YScO4 (Cm, #8) (pressure: 6 GPa) was studied in r2SCAN, where its volume per atom equals 11.3 Å3/atom.